Relaxed structures from a DFT study of CoAl (Pm-3m); in biaxial tension in (110)

They can include metastable forms, forms that only their symmetry keeps from distorting, and reference structures, such as a clean host or a free molecule. Many lattices were held, and may come from another functional.

The crystal (CoAl), relaxed in r2SCAN with its biaxial tensile strain held at 0.8% and its other strains free:
{"group": "Cmmm", "cell": {"a": 3.972, "b": 4.02, "c": 2.842}, "sites": [["Al", "2c", 0, 0.5, 0.5], ["Co", "2a", 0, 0, 0]]}

The crystal (CoAl), relaxed in r2SCAN with its biaxial tensile strain held at 2% and its other strains free:
{"group": "Cmmm", "cell": {"a": 3.948, "b": 4.068, "c": 2.876}, "sites": [["Al", "2c", 0, 0.5, 0.5], ["Co", "2a", 0, 0, 0]]}

The crystal (CoAl), relaxed in r2SCAN with its biaxial tensile strain held at 4% and its other strains free:
{"group": "Cmmm", "cell": {"a": 3.906, "b": 4.147, "c": 2.933}, "sites": [["Al", "2c", 0, 0.5, 0.5], ["Co", "2a", 0, 0, 0]]}

The crystal (CoAl), relaxed in r2SCAN with its biaxial tensile strain held at 6% and its other strains free:
{"group": "Cmmm", "cell": {"a": 3.862, "b": 4.227, "c": 2.989}, "sites": [["Al", "2c", 0, 0.5, 0.5], ["Co", "2a", 0, 0, 0]]}

The crystal (CoAl), relaxed in r2SCAN with its biaxial tensile strain held at 8% and its other strains free:
{"group": "Cmmm", "cell": {"a": 3.814, "b": 4.307, "c": 3.045}, "sites": [["Al", "2c", 0, 0.5, 0.5], ["Co", "2a", 0, 0, 0]]}

The crystal (CoAl), relaxed in r2SCAN with its biaxial tensile strain held at 10% and its other strains free:
{"group": "Cmmm", "cell": {"a": 3.764, "b": 4.387, "c": 3.102}, "sites": [["Al", "2c", 0, 0.5, 0.5], ["Co", "2a", 0, 0, 0]]}

The crystal (CoAl), relaxed in r2SCAN with its biaxial tensile strain held at 12% and its other strains free:
{"group": "Cmmm", "cell": {"a": 3.701, "b": 4.466, "c": 3.158}, "sites": [["Al", "2c", 0, 0.5, 0.5], ["Co", "2a", 0, 0, 0]]}

The crystal (CoAl), relaxed in r2SCAN with its biaxial tensile strain held at 14% and its other strains free:
{"group": "Cmmm", "cell": {"a": 3.624, "b": 4.546, "c": 3.215}, "sites": [["Al", "2c", 0, 0.5, 0.5], ["Co", "2a", 0, 0, 0]]}

The crystal (CoAl), relaxed in r2SCAN with its biaxial tensile strain held at 16% and its other strains free:
{"group": "Cmmm", "cell": {"a": 3.533, "b": 4.626, "c": 3.271}, "sites": [["Al", "2c", 0, 0.5, 0.5], ["Co", "2a", 0, 0, 0]]}

The crystal (CoAl), relaxed in r2SCAN with its biaxial tensile strain held at 15% and its other strains free:
{"group": "Cmmm", "cell": {"a": 3.58, "b": 4.586, "c": 3.243}, "sites": [["Al", "2c", 0, 0.5, 0.5], ["Co", "2a", 0, 0, 0]]}

The crystal (CoAl), relaxed in r2SCAN with its biaxial tensile strain held at 13.11% and its other strains free:
{"group": "Cmmm", "cell": {"a": 3.661, "b": 4.511, "c": 3.189}, "sites": [["Al", "2c", 0, 0.5, 0.5], ["Co", "2a", 0, 0, 0]]}

The crystal (CoAl), relaxed in PBEsol with its biaxial tensile strain held at 0.8% and its other strains free:
{"group": "Cmmm", "cell": {"a": 3.976, "b": 4.026, "c": 2.847}, "sites": [["Al", "2c", 0, 0.5, 0.5], ["Co", "2a", 0, 0, 0]]}

The crystal (CoAl), relaxed in PBEsol with its biaxial tensile strain held at 2% and its other strains free:
{"group": "Cmmm", "cell": {"a": 3.949, "b": 4.074, "c": 2.881}, "sites": [["Al", "2c", 0, 0.5, 0.5], ["Co", "2a", 0, 0, 0]]}

The crystal (CoAl), relaxed in PBEsol with its biaxial tensile strain held at 4% and its other strains free:
{"group": "Cmmm", "cell": {"a": 3.901, "b": 4.154, "c": 2.937}, "sites": [["Al", "2c", 0, 0.5, 0.5], ["Co", "2a", 0, 0, 0]]}

The crystal (CoAl), relaxed in PBEsol with its biaxial tensile strain held at 6% and its other strains free:
{"group": "Cmmm", "cell": {"a": 3.853, "b": 4.233, "c": 2.994}, "sites": [["Al", "2c", 0, 0.5, 0.5], ["Co", "2a", 0, 0, 0]]}

The crystal (CoAl), relaxed in PBEsol with its biaxial tensile strain held at 8% and its other strains free:
{"group": "Cmmm", "cell": {"a": 3.801, "b": 4.313, "c": 3.05}, "sites": [["Al", "2c", 0, 0.5, 0.5], ["Co", "2a", 0, 0, 0]]}

The crystal (CoAl), relaxed in PBEsol with its biaxial tensile strain held at 10% and its other strains free:
{"group": "Cmmm", "cell": {"a": 3.746, "b": 4.393, "c": 3.106}, "sites": [["Al", "2c", 0, 0.5, 0.5], ["Co", "2a", 0, 0, 0]]}

The crystal (CoAl), relaxed in PBEsol with its biaxial tensile strain held at 14% and its other strains free:
{"group": "Cmmm", "cell": {"a": 3.599, "b": 4.553, "c": 3.219}, "sites": [["Al", "2c", 0, 0.5, 0.5], ["Co", "2a", 0, 0, 0]]}

The crystal (CoAl), relaxed in PBEsol with its biaxial tensile strain held at 16% and its other strains free:
{"group": "Cmmm", "cell": {"a": 3.506, "b": 4.633, "c": 3.276}, "sites": [["Al", "2c", 0, 0.5, 0.5], ["Co", "2a", 0, 0, 0]]}

The crystal (CoAl), relaxed in PBEsol with its biaxial tensile strain held at 12% and its other strains free:
{"group": "Cmmm", "cell": {"a": 3.679, "b": 4.473, "c": 3.163}, "sites": [["Al", "2c", 0, 0.5, 0.5], ["Co", "2a", 0, 0, 0]]}

The crystal (CoAl), relaxed in RPBE with its biaxial tensile strain held at 0.8% and its other strains free:
{"group": "Cmmm", "cell": {"a": 4.045, "b": 4.096, "c": 2.896}, "sites": [["Al", "2c", 0, 0.5, 0.5], ["Co", "2a", 0, 0, 0]]}

The crystal (CoAl), relaxed in RPBE with its biaxial tensile strain held at 2% and its other strains free:
{"group": "Cmmm", "cell": {"a": 4.018, "b": 4.145, "c": 2.931}, "sites": [["Al", "2c", 0, 0.5, 0.5], ["Co", "2a", 0, 0, 0]]}

The crystal (CoAl), relaxed in RPBE with its biaxial tensile strain held at 4% and its other strains free:
{"group": "Cmmm", "cell": {"a": 3.971, "b": 4.226, "c": 2.988}, "sites": [["Al", "2c", 0, 0.5, 0.5], ["Co", "2a", 0, 0, 0]]}

The crystal (CoAl), relaxed in RPBE with its biaxial tensile strain held at 6% and its other strains free:
{"group": "Cmmm", "cell": {"a": 3.922, "b": 4.307, "c": 3.046}, "sites": [["Al", "2c", 0, 0.5, 0.5], ["Co", "2a", 0, 0, 0]]}

The crystal (CoAl), relaxed in RPBE with its biaxial tensile strain held at 8% and its other strains free:
{"group": "Cmmm", "cell": {"a": 3.872, "b": 4.388, "c": 3.103}, "sites": [["Al", "2c", 0, 0.5, 0.5], ["Co", "2a", 0, 0, 0]]}

The crystal (CoAl), relaxed in RPBE with its biaxial tensile strain held at 10% and its other strains free:
{"group": "Cmmm", "cell": {"a": 3.817, "b": 4.47, "c": 3.16}, "sites": [["Al", "2c", 0, 0.5, 0.5], ["Co", "2a", 0, 0, 0]]}

The crystal (CoAl), relaxed in RPBE with its biaxial tensile strain held at 14% and its other strains free:
{"group": "Cmmm", "cell": {"a": 3.671, "b": 4.632, "c": 3.275}, "sites": [["Al", "2c", 0, 0.5, 0.5], ["Co", "2a", 0, 0, 0]]}

The crystal (CoAl), relaxed in RPBE with its biaxial tensile strain held at 16% and its other strains free:
{"group": "Cmmm", "cell": {"a": 3.576, "b": 4.713, "c": 3.333}, "sites": [["Al", "2c", 0, 0.5, 0.5], ["Co", "2a", 0, 0, 0]]}

The crystal (CoAl), relaxed in RPBE with its biaxial tensile strain held at 12% and its other strains free:
{"group": "Cmmm", "cell": {"a": 3.751, "b": 4.551, "c": 3.218}, "sites": [["Al", "2c", 0, 0.5, 0.5], ["Co", "2a", 0, 0, 0]]}
